DFT results

crystal & symmetry & system & method & remark & result \\
\hline
Cd₀.₂₅Zn₀.₇₅TiO₃ & R-3 & random mixed crystal & DFT-HSE06 & - & calculated Eg (with SOC) 4.77 eV; calculated lowest direct bandgap 4.83 eV; calculated bowing constant of the band gap 0.08 eV \\
Sn₂(SO₄)₃ & P-1 & Hᵢ, at the allowed chemical potentials that minimize its formation energy & r2SCAN+rVV10 with HSE06 band edges & further charges may be stable & defect formation energy E^f for a mid-gap Fermi level 1.10 eV \\
(H₃O)CdCl₃ & Pnma & (001) facet, top layer Cl, then Cl and Cd, from the bulk band edges & r2SCAN+rVV10 & - & electron affinity χ 3.75 eV \\
A15-type V₃Ge & - & (100) facet, top layer half a plane of V, then V₂Ge & DFT-r2SCAN & - & average surface stress (fxx + fyy)/2 (positive in tension) 2.9 N/m \\
Li₄(O₂)₃ & Cc & (010) facet, top layer 2 O (out of 3 O), then 2 Li, 2 Li, 3 O, 2 O, O, 2 Li, 2 Li, O, 2 O, 3 O, 2 Li, 2 Li, 3 O and 2 O and, on the other side, top layer O (out of 3 O), then 2 O, O, 2 Li, 2 Li, O, 2 O, 3 O, 2 Li, 2 Li, 3 O, 2 O, O, 2 Li, 2 Li, O, 2 O, 3 O and 2 Li & DFT-r2SCAN & - & average surface energy 0.39 J m⁻²; average tensile surface stress (τ11 + τ22)/2 -0.6 N/m \\
Zr₀.₂₅Ti₀.₇₅Si₂ & Cmcm & random mixed crystal & DFT-r2SCAN & - & ΔEf -0.55 eV/atom \\
AgTe₃ & Im-3m & (211) facet, top layer AgTe, then 2 Te & r2SCAN+rVV10 & - & work function Φ 5.10 eV \\
Li₂SrGeS₄ & I-42m & Ge_Li & DFT-HSE06 & - & transition level (3+/+) above Ev 0.51 eV; transition level (3+/+) below Ec 2.74 eV; donor level (+/0) above Ev 2.54 eV; donor level (+/0) below Ec 0.71 eV; acceptor level (0/−) above Ev 3.17 eV; acceptor level (0/−) below Ec 0.08 eV \\
Ga2GeTe & I-42d & Ge vacancy, in the growth that favours it most & r2SCAN+rVV10 with HSE06 band edges & - & charge-state -4 formation energy (EF at the VB maximum) 5.54 eV \\
ordered Hg₀.₅Zn₀.₅Se & I-42d & Hᵢ & DD-RSH-CAM & - & donor level (+/0) above Ev 1.36 eV; donor level (+/0) below Ec 0.00 eV \\
Ba2GeO4 & P21/c & (011) surface, ending in 2 O over Ba, from the bulk band edges & DFT-r2SCAN & - & ionisation energy 5.23 eV \\
Si₂(CN₂)N₂ & Aea2 & Ge_C, equilibrated with the crystal's decomposition phases & r2SCAN with HSE06 band edges & further charges may be stable & charge-state +1 formation energy (EF at the VB maximum) 2.93 eV; charge-state 0 formation energy (EF at the VB maximum) 3.74 eV; charge-state -1 formation energy (EF at the VB maximum) 6.53 eV; charge-state -2 formation energy (EF at the VB maximum) 10.64 eV \\
LiSCN & Pnma & (100) facet, top layer S, then C, from the bulk band edges & DFT-r2SCAN & - & ionisation energy 6.07 eV \\
Ca4Bi1.467As0.533O & I4/mmm & random alloy & r2SCAN+rVV10 & - & volume 25.2 Å3/atom \\
ordered Sr₀.₅Ca₀.₅ZnF₄ & I-4 & (101) facet, top layer F, then Zn, F, F and SrF, from the bulk band edges & DFT-r2SCAN & - & ionisation energy 8.63 eV \\
orthorhombic Ca₂Si & - & (001) facet, top layer Ca, then Si, from the bulk band edges & DFT-HSE06 & - & ionisation energy 2.66 eV \\